the reaction Mo(CH2CHCH2)4(g) + 6 O2(g) → Mo(s) + 12 CO(g) + 10 H2(g) | ωB97M-V with measured sublimation enthalpies (remark: this method missed its lab check) | reaction enthalpy at 298 K -16.68 eV
reaction Ru(PF3)5(g) + 15 chd(g) → Ru(s) + 15 C6H6(g) + 5 PH3(g) + 15 HF(g), chd: 1,3-cyclohexadiene | ωB97M(2) with measured sublimation enthalpies (remark: the same calculation in ωB97M-V missed its lab check) | reaction enthalpy at 298 K 6.11 eV
reaction IrCl(CO)3(g) + 1/4 N2H4(g) → Ir(s) + 3 CO(g) + 1/4 N2(g) + HCl(g) | CCSD(T) with measured sublimation enthalpies | reaction enthalpy at 298 K 1.04 eV
reaction 7/3 Al(CH3)3(g) + TiF4(g) → TiAl(s) + 4/3 AlF3(g) + 7/2 C2H6(g) | ωB97M(2) with measured sublimation enthalpies and rev-vdW-DF2's formation energy of the solid (remark: the same calculation in ωB97M-V missed its lab check) | reaction enthalpy at 298 K -2.43 eV
reaction 2 Co(Me-amd)2(g) + SiH2Cl2(g) → Co2Si(s) + 2 HMe-amd(g) + 2 CH3NCNCH3(g) + C2H4(g) + 2 HCl(g), HMe-amd: N,N'-dimethylacetamidine, Me-amd: N,N'-dimethylacetamidinate | ωB97M(2) with measured sublimation enthalpies and rev-vdW-DF2's formation energy of the solid (remark: the same calculation in ωB97M-V missed its lab check) | reaction enthalpy at 298 K 1.52 eV
reaction Ti(CH3CH(CH3)O)4(g) + 2 SiH3N(CH3)2(g) → TiSi2(s) + 4 CH3C(CH3)O(g) + 2 CH3NCH2(g) + 6 H2(g) | ωB97M(2) with measured sublimation enthalpies and rev-vdW-DF2's formation energy of the solid (remark: the same calculation in ωB97M-V missed its lab check) | reaction enthalpy at 298 K 7.21 eV
reaction 3 IrCl(CO)3(g) + 13/2 SiH4(g) → Ir3Si5(s) + 3/2 SiCl2(g) + 9 CO(g) + 13 H2(g) | ωB97M(2) with measured sublimation enthalpies and rev-vdW-DF2's formation energy of the solid (remark: the same calculation in ωB97M-V missed its lab check) | reaction enthalpy at 298 K -0.39 eV
WSi2(s) formation via WCl6(g) + 7 SiHCl3(g) → WSi2(s) + 5 SiCl4(g) + 7 HCl(g) | ωB97M-V with measured sublimation enthalpies and rev-vdW-DF2's formation energy of the solid (remark: this method missed its lab check) | reaction enthalpy at 298 K -0.72 eV
reaction 2 Ni(tmeda)Cl2(g) + 4 Si2Cl6(g) → Ni2Si(s) + 2 tmeda(g) + 7 SiCl4(g), tmeda: tetramethylethylenediamine | CCSD(T) with measured sublimation enthalpies and rev-vdW-DF2's formation energy of the solid | reaction enthalpy at 298 K -2.50 eV
reaction 3/2 [NiCl2]2(g) + SiCl4(g) + 5 H2(g) → Ni3Si(s) + 10 HCl(g) | ωB97M-V with measured sublimation enthalpies and rev-vdW-DF2's formation energy of the solid (remark: this method missed its lab check) | reaction enthalpy at 298 K -0.49 eV
reaction Co(iPr-dad)2(g) + AlI3(g) + 2 H2(g) → CoAl(s) + 4 C2H4(g) + 4 HCN(g) + 3/2 I2(g) + 4 CH4(g), iPr-dad: 1,4-diisopropyl-1,4-diazabutadiene | ωB97M-V with measured sublimation enthalpies and rev-vdW-DF2's formation energy of the solid (remark: this method missed its lab check) | reaction enthalpy at 298 K 6.62 eV
reaction TaCp(CO)4(g) + 4 SiH2I2(g) → TaSi2(s) + 2 SiI4(g) + 5/2 C2H4(g) + 4 CO(g) + 3/2 H2(g) | ωB97M-V with measured sublimation enthalpies and rev-vdW-DF2's formation energy of the solid (remark: this method missed its lab check) | reaction enthalpy at 298 K 0.38 eV
reaction NiCp2(g) + 2 SiH4(g) → NiSi2(s) + 1/2 CpH(g) + 15/4 C2H4(g) | CCSD(T) with measured sublimation enthalpies and rev-vdW-DF2's formation energy of the solid | reaction enthalpy at 298 K -1.86 eV
reaction Co(acac)2(g) + 2 SiH2I2(g) → CoSi2(s) + 2 CH3CCH(g) + 2 HCHO(g) + 2 CO(g) + H2(g) + 4 HI(g), acac: acetylacetonate | ωB97M(2) with measured sublimation enthalpies and rev-vdW-DF2's formation energy of the solid (remark: the same calculation in ωB97M-V missed its lab check) | reaction enthalpy at 298 K 8.18 eV
reaction 6 Al(CH3CH(CH2)CH3)3(g) + Ru(C6H6)(chd)(g) → RuAl6(s) + chd(g) + C6H6(g) + 17/2 CH3CH(CH3)CH3(g) + 19/2 CH3C(CH2)CH3(g) + 1/2 H2(g), chd: 1,3-cyclohexadiene | ωB97M-V with measured sublimation enthalpies and rev-vdW-DF2's formation energy of the solid (remark: this method missed its lab check) | reaction enthalpy at 298 K -1.66 eV
reaction Rh(C2H4)2Cp(g) + 5/4 chd(g) → Rh(s) + 25/12 C6H6(g) + 2 C2H4(g) + 5/4 H2(g), chd: 1,3-cyclohexadiene | ωB97M(2) with measured sublimation enthalpies (remark: the same calculation in ωB97M-V missed its lab check) | reaction enthalpy at 298 K -0.54 eV